First-principles data

Compound  Symmetry  Case  Functional  Work function [eV]
Bi8Se7  P-3m1  (0001) surface, ending in Bi over Bi, Se, Bi, Se, Bi, Se, Bi, Bi, Se, Bi, Se, Bi, Se, Se, Bi, Se, Bi, Se, Bi, Bi, Se, Bi, Se, Bi, Se, Bi, Bi, Se, Bi, Se, Bi, Se and Se  r2SCAN+rVV10  4.33
Cu3Sn  #63  (130) surface plane, outermost layer half a plane of Sn, subsurface Cu  r²SCAN  4.47